Simulation summary

Ba₄Zr₃TiO₁₂(101) [P4/mmm] (terminated by half a plane of BaO over ZrO₂, BaO and ZrO₂, from the bulk band edges) was studied in HSE06, where its valence band maximum below the vacuum level equals 5.29 eV.